First-principles data

formula  symmetry  case  functional  remark  result
Ca3ZnMnO6  R-3c  -  r2SCAN  -  total magnetic moment per atom 0.0 μB/atom
LiPtSb  Pnma  -  r2SCAN, from the optical spectrum  -  intraband plasma frequency 4.97 eV
Sr₂IrH₆  Fm-3m  -  r2SCAN  -  ΔEf -0.7 eV/atom
Lu₂Cu₂Se₃S  P2₁/m  -  r2SCAN+D4  -  ΔEf -1.4 eV/atom
Zn₄AlPS₄  I-4  -  r2SCAN  -  ΔEf -0.9 eV/atom
Sr3As14  P21/c  -  r2SCAN+rVV10  -  atomic volume 26 Å³/atom
NaZn2InTe4  I-42m  -  HSE06  -  calculated smallest direct gap 1.92 eV
C14 SrMg₂  -  -  r2SCAN  -  calculated density 2.40 g/cm^3; E_hull (compound itself excluded from the hull) -40 meV per atom; energy of cohesion 1.85 eV/atom; N(EF) 0.67 per eV per atom
WRePt₂  P4/mmm  wavelength: 633, thickness: 10  PBE, from the optical spectrum  -  intraband plasma frequency 5.53 eV
Ac2AsO4(N3)  P-1  -  r2SCAN  -  optical dielectric constant 3.29
MgIBr  P3m1  temperature: 300, carriers: holes, doping: 19  strained cells' stresses (r2SCAN+rVV10)  -  longitudinal elastic stiffness given to AMSET 35 GPa
ScRhPdSn  F-43m  -  r2SCAN  -  total magnetic moment per atom 0.0 μB/atom
Zn2SeCl2  I-4m2  -  HSE06  -  calculated smallest direct gap 3.65 eV
TlScS₂  P6₃/mmc  -  r2SCAN+rVV10  without LO-TO splitting  ω_max(Γ) 373 cm^-1
CsBeCl3  Amm2  -  r2SCAN+rVV10  -  ΔEf -2.0 eV/atom
Rb₂PtICl₃  Amm2  -  HSE06  -  calculated Eg 2.6 eV